DFT results

[r²SCAN] Cu₉In₂Ti (C2/m): unit cell dimension a = 8.429 Å, unit-cell edge length b = 4.866 Å, c = 8.527 Å
[r2SCAN0] MgZn6Se5Te2 (R3m), neutral Te vacancy (next to 4 Zn), 42-atom cell: calculated width of the largest electronic gap close to EF = 2.069 eV, calculated energy separation between the highest filled and lowest empty states = 2.069 eV
[GGA-PBEsol] MoRu₂Si₃Zr₃ (Amm2): atomic volume = 15.8 Å^3/atom
[r²SCAN] AgBa₂In₂ (C2/m), (010) face, slab thickness = 5.2 Å (remark: doubtful: it includes the strain energy of another functional's geometry): surface energy γ = 0.56 J/m²